DFT results

monoclinic HfO2(010) between Pt(111) electrodes, Pt atom (bonded to 1 F at 2.24 Å and 9 Pt at 2.65 to 3.02 Å; bonded to the added F; 0.3 Å into the electrode from the electrode's outer plane) at interstitial F (1.9 Å into the monoclinic HfO2(010) from the electrode's outer plane) in a stack by r2SCAN ΔSCF (remark: atoms' shifts narrowly missed their lab check; one small model of the interface) → ΔBE (Pt 4f, same atom, with defect minus without) 0.08 eV